Calculations on ordered TaSi$_{0.5}$Ge$_{0.5}$ (Cmmm) with LDA (VWN) yield a calculated band gap of 0.00 eV. With DFT (LDA), we obtain for Ga$_{2}$NAs (P3m1) (+1% (11$\bar{2}$0) biaxial strain) a calculated band gap of 0.00 eV. With DFT (r2SCAN), we obtain for MgZrCo (Cmcm) (at 9 GPa) a lattice constant a of 3.073 Å, a lattice constant b of 16.50 Å, a lattice constant c of 3.950 Å, a density of 5.786 g/cm³, a mean distance to the nearest neighbour of 2.530 Å and a shortest distance from Mg to its first shell of neighbours of 2.518 Å. Calculations on Be$_{3}$Zn$_{3}$S$_{2}$Se$_{4}$ (Cm) with DFT (r2SCAN) yield an energy of formation of -0.92 eV/atom. With DFT-PBEsol, we obtain for calcium pyroniobate (Ca$_{2}$Nb$_{2}$O$_{7}$) (C2/m) a bulk modulus of 92 GPa. Calculations on PS$_{2}$ (C2) with SCAN+rVV10 yield a calculated smallest direct gap of 2.450 eV. With HSEsol, we obtain for RhPt$_{3}$Zn$_{4}$ (P4/mmm) a volume of 13.6 Å³/atom. Calculations on CsAsTe$_{2}$ (R3m) with DFT (r2SCAN) yield a volume of 36.0 Å³/atom. With DFT-PBEsol, we obtain for FeNi$_{5}$ (P$\bar{6}$2m) a net moment of 0.96 μB/atom. With DFT (r2SCAN), we obtain for rhombohedral AuCa2N (R-3m) (remark: doubtful) a hole mass (harmonic mean over directions) of 2.394 m_e. With DFT (r2SCAN), we obtain for Pb2MgSnTe4 (R3m) (+1% biaxial strain in the (11-20) plane) a volume of 32.5 Å³/atom. With DFT-PBEsol, we obtain for Mg$_{2}$LaTaO$_{6}$ (R$\bar{3}$) a static permittivity of 39.4. With r2SCAN+rVV10, we obtain for TaNb$_{2}$SiC$_{4}$ (P3m1) an energy of formation of -0.04 eV/atom. Calculations on methane (CH$_{4}$) (C2/c) (P = 2 GPa) with r2SCAN+D3(BJ) yield a lowest optical phonon at the zone centre (negative if imaginary) of 101.2 cm⁻¹. Calculations on YSc$_{2}$Ga$_{3}$N$_{6}$ (P$\bar{3}$m1) (in the YSc$_{2}$Al$_{3}$N$_{6}$ lattice) with WC yield a calculated band gap of 0.25 eV. With MACE-MPA-0 (machine-learned potential), we obtain for SrMg$_{2}$H$_{6}$ (P4/mmm) (P = 12 GPa) a lowest optical phonon at the zone centre (negative if imaginary) of -181.3 cm⁻¹. With RPA@r2SCAN, we obtain for LiInS2 (P3m1) an energy of formation of -1.15 eV/atom. Calculations on CaZn$_{2}$P (Cm) with DFT (r2SCAN) (remark: doubtful) yield a bulk modulus of 63 GPa. With DD-r2SCANH, we obtain for ScGaAl$_{2}$N$_{4}$ (P$\bar{4}$2m) (-1.5% uniaxial deformation along [001]) a calculated smallest direct gap of 5.183 eV. Calculations on ordered Pt$_{2}$Ge$_{0.5}$Si$_{0.5}$ (P4/mmm) with MACE-MPA-0 (machine-learned potential) yield an energy of formation of -0.56 eV/atom. With PET-OMAD-S (machine-learned potential), we obtain for ordered SnS$_{0.8}$Te$_{0.2}$ (C2/m) a volume of 25.0 Å³/atom. Calculations on ordered Zr$_{0.5}$Ti$_{0.5}$B$_{2}$ (P6/mmm) with DFT (r2SCAN) yield a lattice constant a of 3.095 Å, a lattice constant c of 6.791 Å, a density of 5.373 g/cm³ and a mean distance to the nearest neighbour of 2.014 Å. Calculations on Rb$_{2}$SeI$_{4}$ (I4/mmm) with optB88-vdW yield an elastic constant C13 of 5.60 GPa, an elastic constant C33 of 16.59 GPa, an elastic constant C44 of 5.89 GPa, a Poisson's ratio (Hill average) of 0.263, a longitudinal speed of sound in a polycrystal of 2.205 km/s and a transverse speed of sound in a polycrystal of 1.251 km/s. Calculations on Li$_{2}$TlAsI$_{6}$ (R$\bar{3}$) (+2% strain along the [0001] axis, no transverse cell relaxation) with hybrid DFT (HSE06) yield a calculated smallest direct gap of 2.785 eV.